DFT results

We ran GGA-PBE on tetragonal LaOCl [P4/nmm] (+4.5% biaxial strain in the (100) plane, other dimensions held) (remark: doubtful) and found that its hole mass (harmonic mean over directions) is 1.097 m_e.

When HfGe2SiO8 [Pmmm] (+1.5% uniaxial strain along [001]) is calculated with GGA-PBEsol, the hole mass (harmonic mean over directions) is 1.821 m_e, the energy relative to the unstrained cell is 2.949 meV/atom and the uniaxial stress, positive in tension is 6.722 GPa.

We ran r2SCAN+D3(BJ) on In2Ga2Se3Te [No. 156] and found that its hole mass (harmonic mean over directions) is 0.223 m_e.

When 3C-silicon carbide (uniaxial strain ∥ [001]: -1.5%, transverse dimensions constant) is calculated with vdW-DF-cx, the hole mass (harmonic mean over directions) is 0.502 m_e, the energy relative to the unstrained cell is 2.860 meV/atom and the uniaxial stress, positive in tension is -5.755 GPa. In the lab, unstrained SiC (3C, F-43m) shows a hole mass of 0.45 m_e.

When AlBiFe2O6 [No. 146] (uniaxial strain ∥ [0001]: +0.75%) is calculated with SCAN, the hole mass (harmonic mean over directions) is 1.411 m_e and the largest spin moment on one atom is 3.968 μB.

We ran GGA-PBE on InGaAl2O6 [No. 8] (remark: doubtful) and found that its hole mass (harmonic mean over directions) is 3.617 m_e.

We ran LAK on Sc3BN4 [No. 6] and found that its hole mass (harmonic mean over directions) is 3.816 m_e.

We ran PBE+D3(BJ) on Cd2SeSO8 [No. 38] (biaxially strained by +0.8% in the (001) plane) and found that its hole mass (harmonic mean over directions) is 1.776 m_e, its energy relative to the unstrained cell is 0.718 meV/atom and its mean in-plane stress, positive in tension is 1.015 GPa.